Simulation summary

Ge(100)-(2×1), with one H on each dimer atom, etch step (*Ge)2(*GeH)Ge• + CF4(g) → (*Ge)2(*GeH)GeF + CF3(g) (the dangling bond taking F from CF4), 1.28 nm² cell; transition-state theory on rev-vdW-DF2//r2SCAN+rVV10 (remark: r2SCAN+rVV10 missed its lab check on barriers; semilocal DFT tends to lower or remove radicals' barriers); common logarithm of the rate in s⁻¹ per empty site for crossing the barrier from the gas at 1 Torr and 25 °C -15.9; common logarithm of the rate in s⁻¹ per empty site for crossing the barrier from the gas at 1 Torr and 250 °C -7.5; common logarithm of the rate in s⁻¹ per empty site for crossing the barrier from the gas at 1 Torr and 600 °C -2.7; log₁₀[k(25 °C)/s⁻¹] for reaction from the adsorbed complex -8.1; log₁₀[k(250 °C)/s⁻¹] for reaction from the adsorbed complex 1.0
α-cristobalite SiO2(101) surface with 4.9 single silanols/nm², etch step (*CH2)2(*O)SiF + H(g) → (*CH2)2SiF• + *OH (H• breaking the Si-O back bond, from the O side; CH2 in place of two of the site's O neighbours), cell area 1.63 nm²; transition-state theory on HSE06-D3(BJ)//r2SCAN+rVV10 with a ωB97M-V cluster correction (remark: r2SCAN+rVV10 missed its lab check on barriers; a lower path may exist; semilocal DFT tends to lower or remove radicals' barriers); common logarithm of the rate in s⁻¹ per empty site for crossing the barrier from the gas at 1 Torr and 25 °C -29.1; common logarithm of the rate in s⁻¹ per empty site for crossing the barrier from the gas at 1 Torr and 250 °C -14.4; common logarithm of the rate in s⁻¹ per empty site for crossing the barrier from the gas at 1 Torr and 600 °C -6.5